{"formula": "single platinum atom on the (111) face of copper", "xc": "transition-state theory on RPBE with r2SCAN+rVV10's prefactor", "remark": "the same calculation in r2SCAN+rVV10 missed its lab check on barriers; only a scale, as the barrier is under 3 kT", "rate per path of hopping in the easiest direction (25 °C) [s⁻¹]": 3.9e+11, "rate per path of hopping in the easiest direction (100 °C) [s⁻¹]": 5.3e+11, "rate per path of hopping in the easiest direction (250 °C) [s⁻¹]": 7.7e+11, "rate per path of hopping in the easiest direction (400 °C) [s⁻¹]": 9.4e+11}